Computed values

| compound | space group | theory | formation energy from the elements [eV/atom] |
|---|---|---|---|
| GaNi2Pd | P4/mmm | rMS-RPBEl | -0.35 |
| ZnLiPd4Ca4 | C2/m | DFT-PBEsol | -0.62 |